1. TiV6Mo5 (No. 65): DFT-r2SCAN (remark: the magnetic order is undecided) maximum magnetic moment on an individual atom 0.39 μ_B, magnetic polarization J 0.11 T, unsigned degree of spin polarisation at EF 11 %, energy gain of the FM state over the most stable alternative spin configuration 3 meV per magnetic atom